Relaxed structures from a DFT study of an O vacancy near the interface of amorphous Al2O3 on ZnO(11-20)

They can include metastable forms and reference structures, such as a clean host or a free molecule. Learned potentials proposed many of the starting structures, and made any amorphous part.

A periodic cell (Al100O277Zn128, charge +2), relaxed in HSE06:
505
Lattice="11.2082 10.4233 0 -11.2082 10.4233 0 0 0 24.4161" pbc="T T T"
Zn -3.728 12.962 0.342
Zn 7.572 13.176 0.269
O -1.648 12.382 0.437
O -7.305 7.155 0.499
O 3.986 7.169 0.503
O -3.655 10.124 0.538
Zn -1.68 10.309 0.503
O -1.548 1.826 0.577
Zn 3.811 5.177 0.574
O 7.571 10.03 0.604
Zn 9.539 10.32 0.626
Zn 3.86 15.577 0.596
O -3.645 4.656 0.724
O 1.88 15.045 0.733
Zn 1.919 18.24 0.674
Zn 1.841 2.651 0.774
O 1.868 4.656 0.751
O -1.718 7.356 0.786
Zn -3.574 7.911 0.765
Zn 2.012 7.956 0.759
Zn 7.656 7.98 0.819
O -9.267 9.727 0.777
O 2.043 9.852 0.817
O -7.449 12.481 0.82
O 3.888 12.499 0.823
O -1.738 17.627 0.776
Zn -1.883 5.3 0.894
Zn -7.54 10.457 0.891
Zn 3.801 10.496 0.907
Zn 2.022 13.045 0.88
Zn -1.894 15.628 0.851
O 4.745 4.638 2.247
Zn -6.396 7.825 2.242
Zn 4.826 7.843 2.248
O 6.761 12.533 2.21
O -4.483 12.559 2.167
Zn -0.854 12.966 2.244
Zn -0.85 2.584 2.268
Zn -4.561 5.242 2.274
O 6.713 7.194 2.325
O -4.529 7.253 2.329
O -6.36 9.83 2.296
O 4.901 9.81 2.342
O 10.358 9.767 2.326
O -0.843 9.884 2.256
Zn -10.185 10.39 2.326
Zn 1.052 10.423 2.348
Zn -4.503 10.54 2.272
Zn 6.739 10.592 2.313
O -0.848 14.974 2.298
O 4.736 15.091 2.281
O 1.036 1.962 2.364
O -0.802 4.577 2.354
O 1.122 7.243 2.416
Zn -0.732 7.903 2.384
O 1.029 12.424 2.383
Zn -6.373 13.076 2.373
Zn 4.927 13.132 2.411
Zn 1.034 15.656 2.424
O 1.102 17.604 2.383
Zn -0.744 18.239 2.401
Zn 1.023 5.289 2.459
Zn -4.698 15.721 2.485
O -1.714 1.986 3.926
O -3.613 4.637 3.927
O -7.307 7.226 3.887
O 3.93 7.203 3.883
O -3.603 9.841 3.87
O 7.62 9.81 3.898
Zn -1.723 10.423 3.941
O -7.309 12.404 3.937
O -1.725 12.414 3.898
O 3.909 12.415 3.934
Zn -3.589 13.021 3.881
Zn 7.639 13.086 3.882
O -3.601 15.015 3.872
Zn 3.864 15.669 3.948
Zn 2.007 2.576 3.972
O 2.011 4.566 3.978
Zn -1.742 5.226 3.988
Zn 3.842 5.23 3.957
O -1.707 7.218 3.956
Zn -3.588 7.839 3.954
Zn 7.643 7.849 3.986
Zn 2.057 7.858 4.022
O -9.196 9.816 3.96
O 2.034 9.83 3.976
Zn -7.319 10.409 3.951
Zn 3.912 10.43 3.964
Zn 9.49 10.435 3.969
Zn 2.029 13.014 4.004
O 2.002 14.995 3.974
Zn -1.717 15.616 3.992
O -1.717 17.585 3.973
Zn 2.032 18.266 3.99
O 4.833 4.576 5.525
Zn -6.376 7.805 5.549
O -6.371 9.786 5.542
O -0.781 9.786 5.549
Zn -4.501 10.403 5.547
O -4.495 12.396 5.507
O 6.718 12.403 5.513
O 4.813 15.012 5.544
O 1.098 1.964 5.596
Zn -0.775 2.589 5.561
O -0.778 4.572 5.575
Zn -4.52 5.217 5.561
Zn 1.088 5.19 5.626
O -4.502 7.201 5.575
O 1.116 7.174 5.609
O 6.715 7.163 5.569
Zn -0.762 7.798 5.591
Zn 4.846 7.802 5.555
O 4.849 9.776 5.553
O 10.426 9.771 5.571
Zn -10.122 10.405 5.597
Zn 1.093 10.405 5.608
Zn 6.714 10.424 5.556
O 1.099 12.386 5.605
Zn -6.371 13.01 5.569
Zn -0.773 12.989 5.555
Zn 4.849 13.03 5.571
O -0.779 14.973 5.569
Zn -4.505 15.612 5.576
Zn 1.093 15.612 5.622
O 1.105 17.592 5.597
Zn -0.765 18.217 5.601
O -3.566 4.549 7.145
O 7.651 9.748 7.148
O -3.557 9.76 7.144
O -3.556 14.951 7.14
O -1.679 1.932 7.185
Zn 2.046 2.565 7.224
O 2.045 4.547 7.215
Zn -1.693 5.162 7.231
Zn 3.909 5.172 7.191
O -1.686 7.148 7.201
O -7.294 7.161 7.171
O 3.926 7.152 7.169
Zn -3.557 7.779 7.212
Zn 2.051 7.776 7.246
Zn 7.653 7.774 7.216
O -9.174 9.758 7.193
O 2.041 9.757 7.2
Zn -7.304 10.385 7.176
Zn -1.684 10.364 7.227
Zn 3.911 10.388 7.181
Zn 9.518 10.373 7.234
O -1.676 12.349 7.181
O -7.287 12.37 7.173
O 3.923 12.371 7.171
Zn -3.545 12.966 7.157
Zn 2.051 12.99 7.234
Zn 7.66 12.99 7.153
O 2.033 14.971 7.218
Zn -1.682 15.572 7.236
Zn 3.899 15.604 7.196
O -1.689 17.554 7.204
Zn 2.041 18.201 7.236
Zn -0.734 2.519 8.816
O -0.747 4.502 8.829
O 4.851 4.535 8.799
Zn -4.493 5.156 8.769
O -4.476 7.137 8.847
O 6.737 7.126 8.847
Zn -0.734 7.745 8.822
Zn -6.349 7.766 8.802
Zn 4.865 7.763 8.804
O -6.348 9.743 8.764
O -0.752 9.725 8.844
O 4.863 9.738 8.769
O 10.453 9.721 8.845
Zn -4.47 10.344 8.801
Zn 6.74 10.348 8.802
Zn -10.103 10.368 8.831
Zn 1.111 10.368 8.837
O -4.453 12.331 8.783
O 6.754 12.332 8.779
Zn -0.733 12.934 8.821
Zn -6.319 12.974 8.787
Zn 4.889 12.977 8.787
O -0.753 14.917 8.837
O 4.843 14.96 8.801
Zn -4.483 15.569 8.774
Zn -0.74 18.166 8.826
O 1.149 1.93 8.859
Zn 1.121 5.13 8.87
O 1.139 7.118 8.869
O 1.15 12.352 8.865
Zn 1.114 15.553 8.873
O 1.133 17.541 8.865
O -3.537 4.485 10.326
O -3.538 14.903 10.336
O -1.621 1.826 10.44
Zn 3.924 5.131 10.439
O -7.253 7.112 10.425
O -1.646 7.069 10.423
O 3.963 7.112 10.426
O -9.163 9.706 10.405
O -3.512 9.678 10.368
O 2.049 9.707 10.409
O 7.695 9.672 10.37
Zn -7.308 10.366 10.37
Zn 3.905 10.365 10.376
O -1.62 12.249 10.447
O -7.22 12.354 10.402
O 3.986 12.352 10.402
Zn -3.482 12.921 10.388
Zn 7.725 12.926 10.381
Zn 3.915 15.553 10.435
O -1.647 17.485 10.428
Zn 2.116 2.535 10.484
O 2.051 4.529 10.49
Zn -1.662 5.073 10.494
Zn -3.513 7.711 10.471
Zn 2.092 7.741 10.476
Zn 7.695 7.706 10.475
Zn 2.114 12.956 10.496
O 2.042 14.95 10.491
Zn -1.661 15.49 10.509
Zn 2.085 18.162 10.473
Zn -1.634 10.251 10.559
Zn 9.572 10.251 10.557
O -6.286 9.723 11.922
O 4.926 9.727 11.931
Zn -0.583 2.368 12.017
Zn -4.397 5.077 12.008
O 6.799 12.252 12.047
Zn -0.587 12.788 12.034
Zn -4.393 15.5 12.022
O 1.302 1.788 12.141
O -0.677 4.347 12.081
Zn -0.745 7.611 12.09
Zn -6.334 7.729 12.068
Zn 4.874 7.734 12.074
Zn -4.397 10.218 12.075
Zn 6.816 10.219 12.076
O -4.412 12.253 12.055
Zn -6.32 12.912 12.078
Zn 4.887 12.903 12.081
O -0.683 14.767 12.099
O -6.303 14.935 12.093
O 4.906 14.93 12.081
Zn -0.747 18.027 12.097
Zn 1.163 5.09 12.228
O -4.473 7.063 12.237
O 6.736 7.063 12.246
O 1.222 7.152 12.243
O -0.685 9.596 12.22
Zn -10.007 10.233 12.152
Zn 1.204 10.233 12.158
O 1.297 12.209 12.153
Zn 1.157 15.505 12.232
O 1.22 17.568 12.249
O -0.684 20.014 12.212
O -3.188 4.122 13.128
O -1.983 6.507 13.212
O -3.135 9.255 13.19
O 8.078 9.253 13.195
O -8.546 9.401 13.222
O 2.666 9.401 13.223
O -3.191 14.545 13.152
O -1.986 16.923 13.216
O 2.475 4.172 13.395
O 3.752 6.777 13.411
O -7.485 12.021 13.378
O -1.906 11.96 13.437
O 3.721 12.022 13.386
O 9.308 11.953 13.427
Al -3.453 12.867 13.445
Al 7.763 12.867 13.435
O 2.471 14.586 13.382
O 3.752 17.192 13.409
Al -7.058 10.315 13.5
Al 4.151 10.316 13.511
Al -1.543 4.82 13.646
Al 4.011 5.023 13.599
Al -3.353 7.556 13.586
Al 7.86 7.555 13.591
Al 2.285 7.751 13.596
Al 4.005 15.435 13.578
Al 2.291 18.171 13.593
Al 2.177 2.401 13.735
Al -1.544 15.24 13.673
Al 2.17 12.825 13.751
Al -1.622 9.94 13.916
Al 9.597 9.938 13.908
O 0.582 2.874 14.367
O 0.212 5.547 14.359
O 0.566 13.295 14.381
O 0.199 15.957 14.386
O -5.677 9.983 14.453
O 5.531 9.982 14.467
O -0.111 0.265 14.618
O -0.128 10.687 14.64
Al -0.808 1.955 14.846
O -4.425 12.429 14.839
O 6.786 12.425 14.824
O -1.256 18.759 14.841
O -1.282 8.34 14.852
Al -0.825 12.376 14.87
O -6.289 14.643 14.865
O 4.897 14.636 14.853
O -1.684 3.709 15.076
O 1.347 8.121 15.1
O -1.691 14.134 15.117
O 1.368 18.538 15.106
Al -0.077 7.069 15.161
Al -0.056 17.489 15.178
Al 1.283 4.348 15.306
O -3.704 7.328 15.334
O 7.527 7.336 15.347
Al 1.254 14.758 15.34
Al -4.428 10.69 15.376
Al 6.789 10.691 15.382
O -2.67 10.388 15.522
O 8.551 10.373 15.527
O 2.742 5.56 15.709
Al -10.224 9.857 15.719
Al 0.973 9.856 15.732
O 2.705 15.972 15.723
O 2.517 2.998 15.8
O -8.792 10.791 15.767
O 2.407 10.787 15.754
O 2.499 13.413 15.798
Al 6.137 13.649 15.945
Al -5.056 13.654 15.964
O -4.371 4.865 16.247
Al 3.78 4.167 16.261
O -6.254 7.717 16.335
O 4.979 7.71 16.341
Al -2.254 7.807 16.281
Al 3.764 14.588 16.254
O -4.347 15.289 16.266
Al -2.226 18.255 16.278
Al -4.923 6.536 16.426
Al 6.313 6.539 16.431
O -1.072 1.837 16.605
O -1.093 12.242 16.63
O -0.925 6.663 16.652
O -0.916 17.089 16.664
Al -1.237 3.594 16.778
Al -1.261 13.992 16.826
O 0.359 4.382 16.881
Al 3.15 11.942 16.863
Al -8.061 11.955 16.877
O 0.343 14.776 16.937
Al 3.435 6.753 16.983
O -6.559 13.14 16.972
O 4.636 13.134 16.952
Al 3.409 17.175 16.979
O -4.892 10.497 17.058
O 6.337 10.496 17.067
Al -1.773 10.605 17.086
Al 9.455 10.639 17.077
O -0.131 9.755 17.25
O -0.136 20.162 17.211
O 7.257 13.181 17.345
O -3.939 13.185 17.38
O 4.532 5.382 17.487
O 4.521 15.813 17.467
Al -6.215 9.137 17.608
Al 5.022 9.138 17.609
O 1.717 6.828 17.729
O -2.529 8.809 17.683
O 8.72 8.786 17.716
O 1.692 17.244 17.741
Al -3.805 4.579 17.9
O -7.271 10.524 17.881
O 3.95 10.516 17.851
Al -3.796 15.027 17.927
Al 0.171 5.933 17.978
O -4.022 6.583 17.997
Al 0.154 16.341 18.008
O -4.018 16.997 18.019
O -2.039 4.442 18.131
Al -4.206 11.674 18.205
Al 7.017 11.695 18.211
O -2.035 14.864 18.2
O -7.387 7.93 18.388
O 3.844 7.933 18.393
O 2.141 12.028 18.451
O -9.067 12.061 18.461
O -2.547 11.178 18.629
O 8.669 11.181 18.604
O 2.761 4.192 18.913
Al -3.645 8.085 18.863
Al 7.58 8.077 18.873
Al -0.113 9.093 18.912
O 2.743 14.597 18.855
Al -0.168 19.462 18.86
Al 4.494 4.481 19.028
Al 4.481 14.907 19.006
Al 1.302 3.095 19.114
O -0.529 7.373 19.139
Al 2.336 7.669 19.143
O -5.096 9.092 19.127
O 6.141 9.09 19.134
Al 1.308 13.484 19.088
Al 2.313 18.11 19.138
Al -8.414 10.575 19.187
Al 2.842 10.563 19.181
O 6.236 14.601 19.217
O -0.558 17.733 19.169
O -9.63 9.271 19.306
O 1.624 9.268 19.34
O -0.37 12.868 19.343
O -4.948 14.612 19.252
O -0.358 2.423 19.359
O 0.349 4.79 19.4
O 0.375 15.218 19.475
Al -1.266 3.979 19.723
Al -1.251 14.415 19.792
O -4.937 11.886 19.9
O 6.288 11.902 19.906
Al -1.531 11.743 20.046
Al 9.665 11.726 20.058
O 10.345 9.983 20.197
O -2.582 2.801 20.296
O -0.801 10.065 20.271
Al -5.524 10.241 20.416
Al 5.739 10.259 20.416
O -2.559 13.203 20.419
O 2.203 6.653 20.491
O -3.071 7.747 20.491
O 8.126 7.707 20.514
Al -4.257 13.515 20.465
Al 6.954 13.571 20.49
O 2.156 17.099 20.488
Al -1.418 6.971 20.633
O 3.941 10.281 20.63
Al 2.294 15.254 20.615
Al 2.354 4.823 20.691
O -7.327 10.275 20.655
O 4.162 15.178 20.749
Al -1.437 17.372 20.685
O 4.221 4.701 20.795
O 1.739 3.086 20.891
O -1.781 5.254 20.88
O 1.767 13.472 20.864
O -1.797 15.647 20.99
O -4.358 4.391 21.782
O -0.181 7.547 21.78
O -4.599 9.651 21.811
O 6.656 9.65 21.814
O -4.296 14.672 21.842
O -0.201 18.127 21.781
Al -0.339 20.437 21.929
O -1.066 1.244 21.956
Al -0.293 10.151 22.009
O -9.841 10.614 22.012
O 1.456 10.625 22.043
Al 5.314 5.024 22.109
O -5.788 6.856 22.14
Al 1.616 7.11 22.132
Al -4.132 7.792 22.089
Al 7.125 7.799 22.09
O -0.986 11.842 22.06
Al 5.259 15.514 22.065
Al 1.534 17.478 22.121
Al 1.637 1.991 22.197
O 5.536 6.778 22.163
Al 1.829 12.394 22.18
Al -8.113 10.1 22.32
Al 3.211 10.091 22.31
O 1.815 15.683 22.329
O 1.885 5.302 22.393
Al -2.592 4.976 22.468
O 2.986 8.265 22.521
O -8.393 8.245 22.615
Al -2.713 15.394 22.6
O -7.92 11.996 22.7
O 3.465 11.977 22.651
O -2.766 6.808 22.785
O -2.597 17.24 22.788
O -2.425 3.359 23.102
Al -1.087 2.334 23.352
Al -6.668 7.913 23.4
Al 4.622 7.903 23.39
O -1.003 9.305 23.39
Al -0.796 12.951 23.417
O -0.92 14.779 23.397
O 0.682 2.771 23.505
Al -0.957 7.402 23.505
O -6.731 9.794 23.532
O -6.56 14.57 23.514
O 4.639 14.592 23.475
Al -1.012 18.001 23.527
O -1.034 19.775 23.456
O -0.885 5.363 23.581
O 4.571 9.785 23.57
Al -4.881 10.148 23.568
Al 6.4 10.165 23.583
O -5.093 11.989 23.601
O 6.208 11.99 23.635
Al 4.651 12.817 23.648
O 0.979 13.116 23.573
Al -6.674 12.797 23.653
Al 0.849 15.288 23.698
Al 0.859 5.149 23.773
O 6.452 8.235 23.769
O -4.847 8.266 23.8
O 0.903 7.037 23.91
O 0.605 17.171 23.894
O -3.336 14.865 24.288
